orthorhombic MgRuPtGa (#47) | r2SCAN meta-GGA | formation energy per atom -0.5 eV atom⁻¹